Calculated properties

At the PBEsol+D3(BJ) level, C$_{14}$N$_{2}$H$_{6}$SeS in P1 shows a calculated E$_{g}$ of 1.51 eV.
At the r²SCAN level, Ba$_{2}$TiSTe$_{2}$Se in Immm shows a calculated E$_{g}$ of 0.00 eV.
According to HSE06, Ag$_{2}$HgSiSe$_{2}$Te$_{2}$ in Fmm2 has a calculated E$_{g}$ of 0.66 eV.
At the GW (G0W0@r²SCAN) level, KMg$_{4}$PAs$_{2}$ in P4/mmm (under an applied pressure of 2 GPa) shows a calculated E$_{g}$ of 1.98 eV.
According to PBEsol+U+SOC, Na2ScTiO4 in P2/m has a calculated E$_{g}$ of 1.26 eV.
According to HSE06, Rb$_{3}$KNa$_{2}$Li$_{2}$Te$_{4}$ in Fmm2 has a calculated E$_{g}$ of 2.93 eV.
At the HSE06 level, CsMg$_{3}$CdP$_{3}$ in Pmm2 shows a calculated E$_{g}$ of 1.95 eV.
At the HSE06 level, ZrTiPd$_{2}$Si$_{2}$ in P-4m2 (P-4m2 configuration, 100% heteroatomic pairs) shows a calculated E$_{g}$ of 1.05 eV.
According to GGA-PBEsol, rocksalt NaCl in Fm-3m (+2.25% (110) biaxial strain) has a calculated E$_{g}$ of 4.81 eV. As measured, unstrained NaCl (NaCl structure, Fm-3m) has a band gap of 8.5 eV (approximate value).
According to HISS, α-PbO in P4/nmm has a calculated E$_{g}$ of 2.15 eV. In the lab, it shows a band gap of 1.9 eV (litharge (α, tetragonal)).
According to HSE06, Rb$_{2}$AuRhF$_{6}$ in Fm-3m has a calculated E$_{g}$ of 2.80 eV.
According to rev-vdW-DF2, InSiS$_{3}$ in P-31m has a calculated E$_{g}$ of 1.06 eV.